crystal & space group & method & calculated energy gap [eV] \\
\hline
ordered YHf0.5Zr0.5Sb & Immm, no. 71 & HSE12s & 0.00 \\